Calculated properties

* gas-phase reaction of PtCl2(CO)2 with PH3 giving the oxidative-addition product PtH(PH2)Cl2(CO)2: ωB97X-D3(BJ) interatomic distance of the former P–H bond in the product 2.60 Å, Mayer's bond order for the ruptured phosphorus-hydrogen bond in the reaction product 0.07, d(Pt–P) of the new bond in the product 2.35 Å, MBO(Pt–P) for the new bond in the product 0.91, d(Pt–H) of the new bond in the product 1.54 Å, MBO(Pt–H) for the new bond in the product 0.83